Calculated properties

Task: estimate the DD-PBE0 on HSE06 geometries result for Cu$_\text{i}$-Mg$_\text{Al}$ in sapphire (alumina) (charge -1, spin 1/2, about C3 symmetry, nucleus: O with 4 Al at 1.81 to 2.00 Å, 4.38 Å from the atom with the most spin, mean of 3 alike) (remark: this charge is never the stable one).
Answer: ¹⁷O isotropic hyperfine coupling constant -9.88 MHz, ¹⁷O anisotropic hfi parameter (A∥ − a)/2 -0.63 MHz and net spin within the atom's Voronoi cell 0.005 electrons

Q: What does HSE06 give for Ta$_\text{Hf}$-Ba$_\text{Hf}$ in m-hafnium oxide (charge 0, spin 1/2, about C1 symmetry, nucleus: O with 3 Hf at 2.05 to 2.12 Å, 2.67 Å from the atom with the most spin) (remark: this charge is never the stable one)?
A: The ¹⁷O isotropic hyperfine coupling constant is -5.95 MHz, the ¹⁷O anisotropic hfi parameter (A∥ − a)/2 is -3.95 MHz, the ¹⁷O quadrupole coupling constant is -0.70 MHz, the η$_{EFG}$ is 0.72, the net spin within the atom's Voronoi cell is 0.022 electrons and the s contribution to the site's PAW-sphere spin magnetisation is 0.001 electrons.

Q: What does DD-PBE0 on HSE06 geometries give for Co$_\text{Zr}$ in baddeleyite (zirconia) (charge -1, spin 2, about C1 symmetry, nucleus: O with 1 Co at 1.89 Å and 2 Zr at 2.06 to 2.16 Å, 1.89 Å from the atom with the most spin)?
A: The ¹⁷O isotropic hyperfine coupling constant is -18.8 MHz, the ¹⁷O anisotropic hfi parameter (A∥ − a)/2 is -4.07 MHz, the ¹⁷O quadrupole coupling constant is -2.44 MHz and the net spin within the atom's Voronoi cell is 0.220 electrons.

Q: What does PBEsol on HSE06 geometries give for Ag$_\text{Ga}$ in monoclinic gallium oxide (charge 0, spin 1, on the Ga site with 6 O at a mean 2.00 Å, about Cs symmetry, nucleus: O with 3 Ga at 1.86 to 2.05 Å and 1 Ag at 2.18 Å, 2.18 Å from the atom with the most spin, mean of 2 alike)?
A: The ¹⁷O isotropic hyperfine coupling constant is -24.4 MHz, the ¹⁷O anisotropic hfi parameter (A∥ − a)/2 is -13.0 MHz, the ¹⁷O quadrupole coupling constant is -2.15 MHz and the net spin within the atom's Voronoi cell is 0.158 electrons.

Task: estimate the r2SCAN on HSE06 geometries result for Si$_\text{Hf}$-F$_\text{O}$ in ordered Hf$_{0.5}$Zr$_{0.5}$O$_{2}$ [Pc, #7] (polar orthorhombic phase, Hf and Zr in alternate (001) planes, charge 0, spin 1/2, on the O site with 2 Hf and 1 Zr at a mean 2.11 Å, about C1 symmetry, nucleus: O with 1 Si at 1.72 Å, 2 Zr at 2.28 to 2.30 Å and 1 Hf at 2.34 Å, 1.72 Å from the atom with the most spin) (remark: this charge is never the stable one; in a test radical the isotropic part was over 25% off the all-electron value).
Answer: ¹⁷O isotropic hyperfine coupling constant -60.1 MHz and ¹⁷O anisotropic hfi parameter (A∥ − a)/2 -7.65 MHz

Task: estimate the DD-PBE0 on HSE06 geometries result for Zr$_\text{Si}$-C$_\text{Si}$ in alpha-quartz silica [P3$_{2}$21, #154] (charge +1, spin 1/2, about C1 symmetry, nucleus: O with 1 Si at 1.68 Å, with the most spin).
Answer: ¹⁷O isotropic hyperfine coupling constant -53.9 MHz, ¹⁷O anisotropic hfi parameter (A∥ − a)/2 -137 MHz, ¹⁷O quadrupole coupling constant -15.9 MHz and net spin within the atom's Voronoi cell 0.939 electrons

Q: What does r2SCAN on HSE06 geometries give for Os$_\text{Mg}$ in periclase (magnesium oxide) (charge -1, spin 1/2, about D4h symmetry, nucleus: O with 5 Mg at 1.90 to 2.07 Å and 1 Os at 2.43 Å, 2.43 Å from the atom with the most spin, mean of 2 alike) (remark: in a test radical the isotropic part was over 25% off the all-electron value)?
A: The ¹⁷O isotropic hyperfine coupling constant is -158 MHz and the ¹⁷O anisotropic hfi parameter (A∥ − a)/2 is -16.9 MHz.

Q: What does PBEsol on HSE06 geometries give for N$_\text{O}$-Al$_\text{In}$ in bixbyite indium oxide [Ia$\bar{3}$, #206] (charge 0, spin 1/2, on the In site with 6 O at a mean 2.18 Å, about C1 symmetry, nucleus: O with 4 In at 2.16 to 2.21 Å, 2.86 Å from the atom with the most spin)?
A: The ¹⁷O isotropic hyperfine coupling constant is -6.59 MHz, the ¹⁷O anisotropic hfi parameter (A∥ − a)/2 is -8.28 MHz, the ¹⁷O quadrupole coupling constant is 0.74 MHz and the net spin within the atom's Voronoi cell is 0.049 electrons.

Q: What does r2SCAN on HSE06 geometries give for La$_\text{Hf}$-La$_\text{Hf}$ in hafnium silicate (HfSiO$_{4}$) [I4$_{1}$/amd, #141] (charge -1, spin 1/2, about C2h symmetry, nucleus: O with 1 Si at 1.61 Å and 2 La at 2.33 to 2.38 Å, with the most spin, mean of 2 alike) (remark: in a test radical the isotropic part was over 25% off the all-electron value)?
A: The ¹⁷O isotropic hyperfine coupling constant is -25.8 MHz and the ¹⁷O anisotropic hfi parameter (A∥ − a)/2 is -33.9 MHz.

Task: estimate the r2SCAN on HSE06 geometries result for Cr$_\text{Ge}$ in rutile germanium dioxide [P4$_{2}$/mnm, #136] (charge 0, spin 1, about D2h symmetry, nucleus: O with 3 Ge at 1.88 to 1.91 Å, 3.92 Å from the atom with the most spin, mean of 8 alike) (remark: in a test radical the isotropic part was over 25% off the all-electron value).
Answer: ¹⁷O isotropic hyperfine coupling constant -0.41 MHz and ¹⁷O anisotropic hfi parameter (A∥ − a)/2 -0.11 MHz